First-principles data

We ran PET-MAD-S 1.6 (machine-learned potential) on CdSnAsSb in I212121 and found that its shear modulus (VRH average) is 20.17 GPa, its VRH-averaged elastic modulus E is 52.90 GPa, its ν_VRH is 0.312, its polycrystalline longitudinal elastic wave velocity vl is 3.616 km/s, its vt (polycrystal) is 1.891 km/s and its Debye temperature derived from elastic moduli is 199.4 K.
When SrAuCuSi2 in I-4m2, #119 is calculated with PET-OMAD-S (machine-learned potential), the shear modulus (VRH average) is 51.84 GPa, the VRH-averaged elastic modulus E is 130.7 GPa, the elastic stiffness c11 is 159.5 GPa, the elastic stiffness c12 is 36.24 GPa, the elastic stiffness c13 is 65.99 GPa and the elastic stiffness c33 is 168.4 GPa.
When SnGeSi4 in Cm is calculated with PET-OMat-S (machine-learned potential), the shear modulus (VRH average) is 46.67 GPa, the VRH-averaged elastic modulus E is 114.8 GPa, the ν_VRH is 0.230, the hardness (Vickers, empirical estimate) is 7.048 GPa, the polycrystalline longitudinal elastic wave velocity vl is 6.042 km/s and the vt (polycrystal) is 3.580 km/s.
When Ti2PtNiAl2 in P-6m2, #187 is calculated with EAM (force field), the shear modulus (VRH average) is 21.32 GPa, the VRH-averaged elastic modulus E is 59.72 GPa, the elastic stiffness c11 is 135.0 GPa, the elastic stiffness c12 is 93.47 GPa, the elastic stiffness c13 is 61.69 GPa and the elastic stiffness c33 is 203.5 GPa.
When Cd7S4Te3 in R3m, #160 is calculated with PET-OMat-S (machine-learned potential), the shear modulus (VRH average) is 15.07 GPa, the VRH-averaged elastic modulus E is 40.42 GPa, the elastic stiffness c11 is 65.72 GPa, the elastic stiffness c12 is 30.69 GPa, the elastic stiffness c13 is 29.02 GPa and the elastic stiffness c33 is 73.75 GPa.
When RaPbSeO6 in P312, #149 is calculated with PET-MAD-S 1.6 (machine-learned potential), the shear modulus (VRH average) is 39.67 GPa, the VRH-averaged elastic modulus E is 102.6 GPa, the elastic stiffness c11 is 170.1 GPa, the elastic stiffness c12 is 86.27 GPa, the elastic stiffness c13 is 47.71 GPa and the elastic stiffness c33 is 92.48 GPa.
We ran DFT (PBEsol) on SrN3Cl in P21/m and found that its shear modulus (VRH average) is 24.51 GPa, its VRH-averaged elastic modulus E is 62.35 GPa, its frequency of the highest optical mode at Γ in the computed cell is 2152 cm⁻¹, its ν_VRH is 0.272, its polycrystalline longitudinal elastic wave velocity vl is 4.849 km/s and its vt (polycrystal) is 2.716 km/s.
We ran DFT (PBEsol) on ordered In0.8Al0.2P0.2As0.8 in Imm2, #44 and found that its shear modulus (VRH average) is 29.88 GPa, its VRH-averaged elastic modulus E is 77.05 GPa, its ν_VRH is 0.289, its hardness (Vickers, empirical estimate) is 4.513 GPa and its polycrystalline longitudinal elastic wave velocity vl is 4.431 km/s.
We ran PET-OMAD-S (machine-learned potential) on CrVO4-type InPO4 in Cmcm and found that its shear modulus (VRH average) is 52.80 GPa, its VRH-averaged elastic modulus E is 132.6 GPa, its ν_VRH is 0.256, its polycrystalline longitudinal elastic wave velocity vl is 5.824 km/s, its vt (polycrystal) is 3.337 km/s and its Debye temperature derived from elastic moduli is 478.8 K.
When VTa4NbC6 in P3m1, #156 is calculated with PET-MAD-S 1.6 (machine-learned potential), the shear modulus (VRH average) is 147.1 GPa, the VRH-averaged elastic modulus E is 367.3 GPa, the elastic stiffness c11 is 427.6 GPa, the elastic stiffness c12 is 128.1 GPa, the elastic stiffness c13 is 172.3 GPa and the elastic stiffness c33 is 388.5 GPa.
When Ti2Au in I4/mmm, #139 is calculated with EAM (force field) (remark: doubtful: it relaxed to a cell whose proportions differ from the given one's by over 8%), the shear modulus (VRH average) is 26.93 GPa, the VRH-averaged elastic modulus E is 74.68 GPa, the elastic stiffness c11 is 161.8 GPa, the elastic stiffness c12 is 65.56 GPa, the elastic stiffness c13 is 100.6 GPa and the elastic stiffness c33 is 130.0 GPa.
When Na2CaSbH in P4/mmm is calculated with PET-MAD-S 1.6 (machine-learned potential), the shear modulus (VRH average) is 28.39 GPa, the VRH-averaged elastic modulus E is 65.38 GPa, the elastic stiffness c11 is 77.81 GPa, the elastic stiffness c12 is 9.82 GPa, the elastic stiffness c13 is 13.65 GPa and the elastic stiffness c33 is 54.29 GPa.